Calculated properties

Formula; Symmetry; Case; Functional; Computed band-gap energy [eV]
ZrAl3-type Pd3In; -; under biaxial strain of +2% in the (100) plane; MS2; 0.0
CdZn3Te2Se2; Pmm2; -; MN15; 2.6